Zr4Ta4HgAu3 (I4mm)
functional: DFT-PBEsol
formation energy: -0.28 eV/atom

Mg₅ZnO₆ (R32, no. 155), -1% (0001) biaxial strain
functional: DFT (r2SCAN)
calculated band gap: 3.50 eV